Calculated properties

When the Y_{Ti}-H_{i} complex in anatase TiO2 (space group I41/amd) (charge +1, spin 1/2, about Cs symmetry, nucleus: Ti with 6 O at 1.82 to 2.13 Å, 2.13 Å from the atom with the most spin) is calculated with HSE (remark: a lower, rearranged state exists), the isotropic hyperfine parameter a for ⁴⁷Ti is 2.82 MHz, the ⁴⁷Ti anisotropic hyperfine coupling b (A∥ = a + 2b) is -0.15 MHz, the nuclear quadrupole coupling constant C_Q of ⁴⁷Ti is 28.1 MHz, the η is 0.56, the site spin magnetisation (Voronoi-cell integration) is -0.020 electrons and the net s-electron spin within the atom's projector augmented-wave sphere is -0.001 electrons.
We ran HSE on the Ti_{Si}-O_{i} complex in 4H-SiC (space group P63mc) (4H polytype, charge +1, spin 1/2, on the quasi-cubic site of Si, about Cs symmetry, nucleus: Ti with 1 O at 1.93 Å and 5 C at 1.97 to 2.83 Å, part of the defect, 2.35 Å from the atom with the most spin) (remark: transition-metal guests' couplings missed their lab check; much of the isotropic part may be the PAW potential's error; the orbital term is left out, and may be large) and found that its isotropic hyperfine parameter a for ⁴⁷Ti is 12.1 MHz.
We ran DD-PBE0 on HSE06 geometries on the F_{O}-Ti_{Mg} complex in Mg1 O1 (space group Fm-3m) (charge +1, spin 1, about C4v symmetry, nucleus: Ti with 5 O at 2.13 to 2.16 Å and 1 F at 2.24 Å, part of the defect and with the most spin) (remark: transition-metal guests' couplings missed their lab check; much of the isotropic part may be the PAW potential's error; the orbital term is left out, and may be large) and found that its isotropic hyperfine parameter a for ⁴⁷Ti is 42.8 MHz.
We ran DD-PBE0 on HSE06 geometries on C on O's site next to Ti on Hf's site in monoclinic HfO2 (space group P21/c) (charge -1, spin 1/2, on the O site with 4 Hf at a mean 2.20 Å, about C1 symmetry, nucleus: Ti with 6 O at 1.93 to 2.36 Å and 1 C at 1.98 Å, part of the defect, 1.98 Å from the atom with the most spin) (remark: transition-metal guests' couplings missed their lab check; this charge is never the stable one; much of the isotropic part may be the PAW potential's error; the orbital term is left out, and may be large) and found that its isotropic hyperfine parameter a for ⁴⁷Ti is 1.66 MHz.